Simulation summary

crystal; symmetry; method; remark; energy of mixing from BaPdMnGa and BaPtMnGa in the R3m structure [meV/atom]
Ba3PdPt2Mn3Ga3; Cm; HSE; doubtful: it includes the strain energy of another functional's geometry; 0.456